Crystal & Space group & System & Method & Remark & Result & lab value \\
\hline
ZnIn$_2$S$_2$Te$_2$ & P1 & - & DFT-r2SCAN & - & hole mass (harmonic mean over directions) 0.318 m_e; highest zone-centre vibration of the computed cell 300.3 cm⁻¹ & - \\
Ti$_2$RuZn & P4/mmm & under uniaxial strain of -1% in the [001] direction & SCAN & - & density of states within about 0.2 eV of the Fermi level 0.381 states/eV per atom; mean Fermi velocity 3.289 10⁵ m/s & - \\
Mg2ZnCdTe4 & Pm & -2.4% biaxial strain in the (001) plane & B1WC & - & calculated smallest direct gap 2.412 eV & - \\
Gd$_2$Ni$_2$GeSi & P$\bar{6}$m2 & - & DFT-r2SCAN & - & density of states within about 0.2 eV of the Fermi level 0.958 states/eV per atom; spin polarisation near the Fermi level -14.41 %; shear modulus (Hill average) 35.29 GPa; Young's modulus (Hill average) 95.02 GPa; elastic constant C11 172.0 GPa; elastic constant C12 99.67 GPa & - \\
MgCd$_3$S$_3$Se & P3m1 & biaxially strained by -2.4% in the (0001) plane & SCAN0 & - & calculated band gap 2.79 eV & - \\
BN & Fmm2 & at a pressure of 1.5 GPa & evGW0@r²SCAN & - & calculated band gap 4.94 eV & BN (h-BN, P63/mmc) at ambient pressure: band gap = 6.1 eV \\
TaWMo$_2$S$_8$ & P3m1 & - & GFN1-xTB (tight binding) & doubtful: it relaxed to a cell whose proportions differ from the given one's by over 8% & lowest optical phonon at the zone centre (negative if imaginary) 13.80 cm⁻¹ & - \\
TiMoSi$_2$ & C2/m & fixed TiNbSi$_2$ cell & DFT-r2SCAN & - & density of states within about 0.2 eV of the Fermi level 0.642 states/eV per atom; mean Fermi velocity 4.797 10⁵ m/s; Drude plasma energy (mean over directions) 5.580 eV; resistivity times mean free path, ρλ (mean over directions) 8.895 10⁻¹⁶ Ω m² & - \\
CaLaAlGaSi$_2$ & C2/m & - & vdW-DF3-opt2 & - & density of states within about 0.4 eV of the Fermi level 0.438 states/eV per atom & - \\
LuBi$_2$O$_4$Cl & P4/mmm & fixed SmBi$_2$O$_4$Cl cell & DFT-PBEsol & without LO-TO splitting & top optical phonon 526 cm⁻¹ & - \\
In3AlAsP3 & Pmm2 & - & DFT-HSE06 & - & calculated smallest direct gap 1.675 eV & - \\
ZrW$_3$B$_4$ & Pmm2 & - & HISS & - & density of states within about 0.2 eV of the Fermi level 0.253 states/eV per atom & - \\
BaMgCu$_2$ & R3m & - & DFT-PBEsol & - & elastic Debye temperature 202.2 K & - \\
K$_2$VBr$_3$F & Immm & - & DFT-r2SCAN & not the ground state & net moment 0.43 μB per atom & - \\
Mo$_2$Ru & I4/mmm & - & DFT (LDA) & - & density of states within about 0.2 eV of the Fermi level 1.223 states/eV per atom; mean Fermi velocity 4.234 10⁵ m/s & - \\
scheelite-type LuVO4 & I41/a & -0.5% biaxial strain in the (110) plane & DFT-r2SCAN & - & lowest optical phonon at the zone centre (negative if imaginary) 114.1 cm⁻¹; mean electronic relative permittivity 4.864; long-wavelength refractive index (mean over directions) 2.206 & - \\
Al$_3$P$_2$As & P3m1 & - & DFT-PBEsol & - & transverse speed of sound in a polycrystal 3.928 km/s; elastic Debye temperature 470.2 K & - \\
Ta$_2$NbSi & Ama2 & - & DFT-PBEsol & - & energy of formation -0.34 eV per atom & - \\
HfZrRu2As2 & P-4m2 & - & DFT-PBEsol & - & calculated band gap 0.00 eV & - \\
Ca$_4$SnTe$_5$ & I4/mmm & - & DSH & - & calculated band gap 1.11 eV & - \\
K$_2$Be$_2$PAs & P$\bar{6}$m2 & - & LDA+SOC & - & calculated smallest direct gap 0.678 eV & - \\
alpha-Bi$_2$SeO$_5$ & - & - & HSE06+D3(BJ) & - & calculated smallest direct gap 4.116 eV & - \\
K$_2$LiScI$_3$Br$_3$ & Cm & - & DFT-r2SCAN & - & highest zone-centre vibration of the computed cell 252.4 cm⁻¹; energy of mixing from K2LiScBr6 and K2LiScI6 in the I4/m structure 1.002 meV/atom & - \\
BaCoNiP2 & I-4m2 & - & DFT-r2SCAN & - & volume 18.1 Å³ per atom & - \\